Calculated properties

[r²SCAN] Mg2ZrS3O (Cm, No. 8) (remark: doubtful: the cell and its end members may not have kept one structure): ΔH_mix relative to Mg2ZrO4 (C2/m) and Mg2ZrS4 (C2/m) = 72.75 meV/atom
[r2SCAN+D3(BJ)-ATM] Mg2ZrS2O2 (Cm, No. 8) (remark: doubtful: it includes the strain energy of another functional's geometry): ΔH_mix relative to Mg2ZrO4 (C2/m) and Mg2ZrS4 (C2/m) = 85.22 meV/atom